Calculations on Li3NaGe8N12 [#8] with PBEsol0 yield a computed energy gap of 4.9 eV.
With rVV10, we obtain for Pb_Sb in hexagonal Ge2Sb2Te5 (site fraction 1/8) (remark: doubtful) a substitution energy E_sub of -0.4 eV.
With Stillinger-Weber (force field), we obtain for ordered Zn0.25Cd0.75S [#215] an arithmetic mean of the Voigt and Reuss shear moduli of 38.56 GPa, a Young's modulus E in the Hill approximation of 96.48 GPa, a mixing enthalpy with respect to F-43m CdS and F-43m ZnS of 16.88 meV/atom, a Poisson's ratio (Voigt–Reuss–Hill average) of 0.251, a polycrystalline longitudinal sound velocity of 4.978 km/s and a transverse elastic wave velocity in the polycrystal of 2.870 km/s.
Calculations on HfGeSi2N4O2 [#1] with LAK (remark: doubtful: it includes the strain energy of another functional's geometry) yield a mixing enthalpy with respect to Cm GeSiN2O and Cm HfSiN2O of 25.90 meV/atom.